First-principles data

## SrNi2C2 (I4/mmm)
r2SCAN meta-GGA results
volume: 12.8 Å³ per atom

## Mg2InO4 (P1)
r2SCAN meta-GGA results
volume: 11.0 Å³ per atom

## Li4O(O2) (C2/m)
r2SCAN meta-GGA results
volume: 8.4 Å³ per atom

## Ti2VO4 (P1)
r2SCAN+U results
volume: 10.7 Å³ per atom

## Mg2Ga2O3 (Pm)
r2SCAN meta-GGA results
volume: 11.4 Å³ per atom

## Y3B (R-3m)
r2SCAN meta-GGA results
volume: 24.9 Å³ per atom

## Ti3Ru2Ir3Si2O20 (Cmmm)
r2SCAN+U results
volume: 10.0 Å³ per atom

## Mg3MnScN4 (P21/c)
r2SCAN meta-GGA results
volume: 11.9 Å³ per atom

## NiPd2F6 (P2_1)
r2SCAN+U results
volume: 13.0 Å³ per atom

## Sr7Tc8O24 (P-4m2)
r2SCAN meta-GGA results
volume: 12.5 Å³ per atom

## Nb5Co3 (Im-3m)
r2SCAN meta-GGA results
volume: 15.4 Å³ per atom

## Ni2Pd3Cu2Au (P4mm)
r2SCAN meta-GGA results
volume: 13.3 Å³ per atom

## AuZn2Bi (Cm), no spin
r2SCAN+rVV10 results
volume: 20.1 Å³ per atom

## AlGe5Bi2 (Pm)
r2SCAN+rVV10 results
volume: 25.6 Å³ per atom

## Ca3RhBi3 (P-6m2)
r2SCAN meta-GGA results
volume: 29.4 Å³ per atom

## Sb2Se2S (P-3m1)
r2SCAN+rVV10 results
volume: 26.6 Å³ per atom